Simulation summary

Ru(0001) (clean surface), surface Ru atom (bonded to 9 Ru, and to N of the adsorbate; 0.1 Å above the adsorbate-free surface's top heavy atom; one of 4 alike) beside intact adsorbed W(NtBu)2(NMe2)2, surface concentration Γ = 0.63 nm⁻² by r2SCAN on r2SCAN+rVV10 geometries (remark: partly dissociated, with a bond stretched by over 18%; at best metastable, as a reacted form is lower) -> Q_Bader of Ru (ground state) 0.16 e, q_Bader(Ru) with the core hole (hole charge included) -0.14 e, CLS_max − CLS_min for Ru 3d5/2 over like atoms (initial state) 0.10 eV